the aqueous cleavage of the Si-O bond of Si(OSiH3)3-OH (a cluster model of SiO2) by HO2⁻ (keeping its O-O bond), 3 further explicit waters, etchant at 1 mol/L, associative path; r²SCAN-D4/SMD//B3LYP-D4 (remark: this method missed its lab check); Gibbs free energy of association of the separated reactants into the reactant complex at 25 °C -21.4 kJ mol⁻¹; G(TS1) − G(separated reactants) for Si–O formation at 25 °C 18.5 kJ mol⁻¹; Gibbs free energy change for forming the intermediate adduct from the separated reactants at 25 °C 0.9 kJ mol⁻¹; free energy of the second transition state (Si–O bond breaking and hydrogen transfer) with respect to the isolated reactants at 25 °C 51.8 kJ mol⁻¹; ΔG of the product complex vs. separated reactants (25 °C) 2.2 kJ mol⁻¹
gas-phase reaction Ba(OH)2 → Ba(OH) + OH; r²SCAN-D4//PBE0-D3(BJ) (remark: not checked against measurements); BDE_298 434.6 kJ mol⁻¹
aqueous cleavage of the B-O bond of B(OH)2-OSi(OH)3 (a cluster model of borosilicate glass) by H2O2 (keeping its O-O bond), explicit solvation by 3 further H2O, 1 mol dm⁻³ etchant, by an associative mechanism; PBE0-D3(BJ)/SMD//B3LYP-D4 (remark: this method missed its lab check); Δ‡G at 25 °C (greatest increase from the reactants or any preceding local minimum) 56.9 kJ mol⁻¹; common logarithm of the transition-state theory (TST) rate per bond per second in 1 molar etchant at 25 °C 2.8
Ti(C2H4)F3 dissociation into TiF3 and C2H4 on the Al-terminated (110) surface of γ-TiAl; r²SCAN+rVV10//rev-vdW-DF2 (remark: the same calculation in rev-vdW-DF2 missed its lab check; the slab's lower magnetic state isn't used); forward activation barrier from the adsorbed reactant 0.94 eV
cubic HfN (Fm-3m, #225), pure shear stress on the (001) plane in the [110] direction; r2SCAN; E_strain at shear strain γ = 21% 217.2 meV atom⁻¹; E_strain at shear strain γ = 24.5% 291.0 meV atom⁻¹; E_strain at shear strain γ = 28% 369.1 meV atom⁻¹; E_strain at shear strain γ = 31.5% 446.4 meV atom⁻¹
Te(NCO) + H⁺ + 2e⁻ channel in the electron ionization of gas-phase TeH(NCO); B2GP-PLYP-D3(BJ)//ωB97X-D3(BJ) (remark: not checked against measurements); thermodynamic energy threshold E_thr at 0 K 16.06 eV
CH2N(CH2)CHC(CH2)O adsorbed on Cu(111); optB88-vdW//rev-vdW-DF2 (remark: the same calculation in rev-vdW-DF2 missed its lab check); energy of formation from CH4(g), H2O(g), NH3(g) and H2(g) 6.88 eV
Ir substitutional at the Mo site of freestanding single-layer 2H-MoTe2; rev-vdW-DF2 (remark: such values missed their lab check); (2+/1+) level relative to the valence band maximum -0.41 eV; (2+/1+) level's depth below the conduction band minimum 1.52 eV; defect level ε(+2/+1) with respect to the vacuum level -5.49 eV; (1+/0) level relative to the valence band maximum 0.34 eV; (1+/0) level's depth below the conduction band minimum 0.77 eV; defect level ε(+1/0) with respect to the vacuum level -4.74 eV